{"compound": "hafnium monocarbide", "space_group": "Fm-3m", "system": "Cl at a vacancy trap on the C sublattice", "method": "r2SCAN", "remark": "not checked against measurements", "log10 of the vacancies per host atom needed to trap half of the Cl (100 °C)": -70.8, "log10 of the vacancies per host atom needed to trap half of the Cl (400 °C)": -38.7, "log10 of the vacancies per host atom needed to trap half of the Cl (800 °C)": -23.8}
{"compound": "Ta2AlC", "space_group": "P63/mmc", "system": "Cl at a vacancy trap on the Al sublattice", "method": "PBEsol on rescaled r2SCAN geometries", "remark": "not checked against measurements", "log10 of the vacancies per host atom needed to trap half of the Cl (100 °C)": -36.5, "log10 of the vacancies per host atom needed to trap half of the Cl (400 °C)": -20.6, "log10 of the vacancies per host atom needed to trap half of the Cl (800 °C)": -13.2}